Simulation summary

According to r2SCAN+rVV10, Ga-substituted m-phase HfO2 (P21/c) with a Ga cation fraction of 18.8% and a compensating O-vacancy fraction of 4.69% (zero pressure, one Hf26Ga6O61 SQS) (remark: not checked against measurements) has a shortest axis of the pseudocubic unit cell of 5.087 Å, an intermediate pseudocubic lattice constant of 5.097 Å and a longest edge of the pseudocubic cell of 5.267 Å.

At the DFT (PBEsol) level, antipolar orthorhombic (Pbca) Hf0.5Zr0.5O2 with Y on 6.25% of the cation sites, compensating vacancies on 1.56% of the O sites and uncompensated vacancies on 1.56% of the O sites (stress-free, one quasi-random Hf15Zr15Y2O62 cell) (remark: not checked against measurements) shows a shortest axis of the pseudocubic unit cell of 5.024 Å, an intermediate pseudocubic lattice constant of 5.074 Å and a longest edge of the pseudocubic cell of 5.244 Å.

At the DFT-LDA level, monoclinic (P21/c) HfO2 with Gd on 12.5% of the cation sites and compensating vacancies on 3.12% of the O sites (clamped to the polar phase's (001) plane at -2% biaxial strain, in its own lowest orientation, one quasi-random Hf28Gd4O62 cell) (remark: not checked against measurements) shows a shortest axis of the pseudocubic unit cell of 4.923 Å, an intermediate pseudocubic lattice constant of 5.094 Å and a longest edge of the pseudocubic cell of 5.345 Å.

According to DFT-LDA, tetragonal (P42/nmc) HfO2 (clamped to the polar phase's (001) plane at -1% biaxial strain, in its own lowest orientation) (remark: not checked against measurements) has a shortest axis of the pseudocubic unit cell of 4.928 Å, an intermediate pseudocubic lattice constant of 5.021 Å and a longest edge of the pseudocubic cell of 5.131 Å.